When the (La_Hf–V_O) defect complex in monoclinic HfO2 (minimum-energy configuration at every charge state) is calculated with hybrid DFT (HSE06) (remark: not checked against measurements), the V_rel (q = 0) is 7.9 Å3.

We ran r2SCAN+rVV10 on a gain peak (mostly the O-H stretch of OH bonded to Si) in the infrared difference spectrum (after less before, reacting groups only, field normal to the surface, 20 cm-1 line width) of the step O-HfCl3* + tBuOH → O-HfCl2(OtBu)* + HCl (earlier: HfCl4 binds at O-H and loses Cl as HCl) on hydroxylated α-cristobalite SiO2(101) (single silanols, 4.9 OH/nm²) (1.6 nm² supercell) (remark: such values missed their lab check in r2SCAN+rVV10; the product may have lower forms) and found that its harm. freq. is 3814 cm⁻¹.

When solute Bi atoms in orthorhombic ZrSi2 (Cmcm) (chemical-potential range limited by precipitation of the pure elements or by vacancies forming spontaneously, without other compounds as competing phases) is calculated with RPBE on r2SCAN geometries (remark: the same calculation in r2SCAN missed its lab check), the Q (V_Si mechanism, equilibrium, Zr-rich, from the most stable site) is 0.55 eV and the activation energy for Si-vacancy-mediated diffusion at equilibrium under Si-rich conditions, referenced to the most stable site is 1.38 eV.

When the reaction 1/2 N2(g) → N(surface) on initially bare W(110), after adsorbing 3.5 N per nm² (0.85 nm² cell) is calculated with rev-vdW-DF2//r2SCAN+rVV10 (remark: r2SCAN+rVV10 missed its lab check), the mean energy change of the reaction on going from zero to this coverage is -2.07 eV and the mean differential reaction energy over the coverage step from 1.2 per nm² to this coverage is -2.13 eV.

We ran LAK on r2SCAN geometries on Ge-doped BAs (F-43m, 6.25% of As sites substituted, 2.3×10²¹ cm⁻³) (periodically repeated neutral dopants, lattice constants fixed at the undoped r2SCAN values, no SOC) (remark: not checked against measurements) and found that its rigid-band E_V − E_F of the undoped host at the same hole density is 0.590 eV and its density of states at the Fermi energy for a rigid-band model of the pristine host with equal hole density is 6.5e+21 per eV per cm³.

We ran RPBE ΔSCF on r2SCAN+rVV10 geometries on an F atom (bonded to C; one of 2 alike) of intact adsorbed CF2 on H-covered Ru(0001) (θ = 1 ML, fcc sites) (adsorbate coverage of 0.99 per nm²) (remark: not checked against measurements; at best metastable, as a reacted form is lower; a bond of the surface opens) and found that its F 1s binding energy shift relative to F bonded to C in gas-phase CF2 (work function of the adsorbate-free surface added) is -4.75 eV.

When an ordered monolayer of the alcohol C10H5F17O (R-OH → RO* + ½ H2, R = 1H,1H,2H,2H-perfluorodecyl) on bare Ni(111) (2.4 molecules per nm², 1 per cell) is calculated with r2SCAN+rVV10 on rev-vdW-DF2 geometries (remark: not checked against measurements; uncertain by about 0.2 μB), the m_spin(coated FM slab) − m_spin(uncoated FM slab) is -0.1 μB per molecule.

We ran DFT (r2SCAN) on the polar Pca2₁ phase of HfO2 with 3.12 cat.% Y and H on 1.56% of anion sites (zero stress, one Hf31YO63H SQS supercell, coherent switching, oxygen moving across the cation planes, Pbcm pathway) (remark: the same calculation in r2SCAN+rVV10 missed its lab check; real films switch at far lower fields) and found that its intrinsic coercive field from the maximum slope of the switching path, forward is 18.0 MV/cm and its ideal coercive field from the steepest point of the switching energy profile, backward is 17.9 MV/cm.

When a Ga atom (with a share of the trapped electrons; neighbours O at 1.82, 1.88 and 1.90 Å; nearest metal In at 2.58 Å; 1.65 Å from the defect) at an O vacancy with one H 3.6 Å away (charge -1; as H on metal; the missing O was bonded to 1 In and 2 Ga; the metals nearest to the vacant site are In at 1.5 Å, Ga at 1.7 Å, In at 2.5 Å, Ga at 3.0 Å and Ga at 3.3 Å) in amorphous In-Ga mixed oxide with a molar In-to-Ga ratio of 1:2 is calculated with DFT (r2SCAN) (remark: not checked against measurements; a learned potential made the glass; metals trap two of the electrons, and in HSE06 such forms are almost never as stable as charge +1; without the cell's charged background, about 0.2 eV higher per unit of positive charge; with the core hole its sign may differ), the initial-state gallium 1s core-electron binding energy minus its mean value in the film without defects is -0.39 eV and the initial-state Ga 1s core-level shift (CLS) from the same atom's binding energy in the pristine structure is -0.34 eV.

We ran r2SCAN molecular dynamics on one impact of a neutral 25 eV Ar atom on bare Si(111), with adatoms and rest atoms (2×2) (perpendicular incidence, path 1.28 Å from one Si lying 1.3 Å below the top and 1.35 Å from a second Si lying 1.8 Å below the top, slab temperature 0 K, at the time of largest force on the projectile) (remark: one trajectory, not a mean) and found that its total force on the impinging particle is 18.2 eV/Å, its distance r from the incident particle to the nearest Si atom is 1.75 Å, its vertical distance of the projectile below the host's top atom (negative above it) is 0.44 Å and its projectile kinetic energy is 13.40 eV.

We ran DFT (r2SCAN) on an O atom (bonded to 2 In and 2 Zn at 1.93 to 2.27 Å) in amorphous In-Zn oxide (In:Zn = 1:1) (defect-free, quenched sample 7) (remark: such values missed their lab check; a learned potential made the glass) and found that its oxygen-17 quadrupolar coupling C_Q is 2.60 MHz and its η_Q is 0.76.

We ran rev-vdW-DF2 on an ordered monolayer of the alcohol C18H38O (R-OH → RO* + H*, R = octadecyl, H* on a surface anion) on adsorbate-free wurtzite-structure ZnO(10-10) (coverage 2.98 molecules nm⁻², 1 per surface cell) (remark: this kind of calculation missed its lab check; such changes were mostly too negative) and found that its work function shift ΔΦ on coating (vacuum-level step, excluding band bending) is -0.77 eV.

We ran rev-vdW-DF2 on CH3CC(ads) on NiAl(100) with Al termination and found that its net QTAIM charge on the adsorbate is -2.60 e, its adsorbate-induced work function change, one adsorbate per 1.0 nm² is 0.02 eV and its highest harmonic vibrational frequency of the adsorbate is 2987 cm⁻¹.

We ran RPBE//rev-vdW-DF2 on the reaction MoO2(acac)2* → MoO2(CH3C(O)CC(CH3)O)(acac)* + H* on Mo(110) precovered with 9.1 NH per nm² (1.75 nm² cell, acac: acetylacetonate) (remark: the layer has a lower arrangement that the search missed; the layer rearranges into a higher form than its reference, and a lower one may exist; any barrier to entering the layer is left out) and found that its TS energy vs. gas-phase reactant is 0.13 eV.

We ran TASK on r2SCAN geometries on CdTe (F-43m) with Na on 6.25% of the Cd sites (9.0×10²⁰ cm⁻³) (periodic array of neutral dopants, at the undoped r2SCAN+rVV10 lattice, no spin-orbit coupling) (remark: the same calculation in HSE06 missed its lab check) and found that its theoretical bandgap shift upon doping, measured between the host-like band edges is 0.147 eV.

When La on Be's site in wurtzite BeO (P63mc) (charge +1) is calculated with DFT (r2SCAN), the off-centre shift of lanthanum relative to the lattice site is 0.08 Å.